{"formula": "amorphous SiO2 with 4.1 OH per nm²", "case": "reaction O-H* + Si2H6 → O-SiH3* + SiH4 (first ligand exchange), 1.45 nm² cell", "xc": "r2SCAN+rVV10", "remark": "one patch of a glass that a learned potential made", "Bader charge of the reacting O atom at the transition state [e]": -1.55, "Bader charge of the reacting H atom at the transition state [e]": 0.53}
{"formula": "bare a-Al2O3", "case": "ligand transfer O* + SiF4 → O-SiF3* + F*, which hands F to a top Al atom (originally bonded to 3 O), in-plane supercell area: 1.11 nm2", "xc": "r2SCAN+rVV10", "remark": "one patch of a glass that a learned potential made; the saddle may be that of another motion", "Bader charge of the reacting O atom at the transition state [e]": -1.70, "Bader charge of the reacting Al atom at the transition state [e]": 2.59, "Bader charge of the reacting Si atom at the transition state [e]": 3.37, "Bader charge of the reacting F atom at the transition state [e]": -0.87}
{"formula": "OH-terminated amorphous HfO2 (6.7 OH nm⁻²)", "case": "reaction O-H* + Hf(NEtMe)4 → O-Hf(NEtMe)3* + HNEtMe (Hf(NEtMe)4 = tetrakis(ethylmethylamido)hafnium) at a full inhibitor layer of trimethoxy(propyl)silane (bound by Si(nPr)(OMe)3 + H* → SiC5H13O2* + CH4O; 2.5 per nm²), less one molecule per cell,, 1.19 nm² periodic slab model", "xc": "r2SCAN+rVV10", "remark": "one patch of a glass that a learned potential made", "Bader charge of the reacting O atom at the transition state [e]": -1.32, "Bader charge of the reacting H atom at the transition state [e]": 0.55, "Bader charge of the reacting Hf atom at the transition state [e]": 2.50, "Bader charge of the reacting N atom at the transition state [e]": -1.24}